DFT results

Crystal & Case & Functional & Remark & Shortest silver-silver distance [angstrom] & Shortest Ag–Rh interatomic distance [angstrom] & Bader charge on the silver solute [e] & Increase in normal expansion over the pure, solute-free grain boundary [angstrom] \\
\hline
Ag at the Σ3 (112) symmetric tilt boundary with a [1$\bar{1}$0] tilt axis in fcc rhodium & on Rh sites, solute coverage 5.65 atoms/nm² & r2SCAN meta-GGA & the solute changed the boundary's structure & 2.69 & 2.69 & 0.09 & 0.13 \\